{"formula": "In2AlP3", "sg": "C2221", "xc": "r2SCAN", "formation energy [eV per atom]": -0.5}
{"formula": "K2GeH6", "sg": "Fm-3m", "xc": "r2SCAN", "lowest optical phonon at the zone centre (negative if imaginary) [cm⁻¹]": 125.8}
{"formula": "Zr2AgAl", "sg": "Pmmm", "xc": "PBEsol", "bulk modulus [GPa]": 114}
{"formula": "Li3MoO3F3", "sg": "R3", "case": "external pressure of 6 GPa", "xc": "HSE06", "calculated smallest direct gap [eV]": 5.793}